We ran r2SCAN on HSE06 geometries on interstitial Ru (Ru_i) in alpha-Al2O3 (No. 167) (+1 charge state, S = 1/2, near-Ci symmetry) and found that its spin population summed over all Al atoms is 0.00 electrons, its spin population summed over all O atoms is 0.24 electrons and its spin population summed over all Ru atoms is 0.76 electrons.
When the Ca–Ge complex (CaAl–GeAl) in wurtzite AlN (q = -1, S = 1/2, approximately C1 symmetry) is calculated with DD-PBE0 on HSE06 geometries (remark: this charge is never the stable one), the spin population summed over all Al atoms is 0.18 electrons, the spin population summed over all Ca atoms is 0.00 electrons, the spin population summed over all Ge atoms is 0.28 electrons and the spin population summed over all N atoms is 0.53 electrons.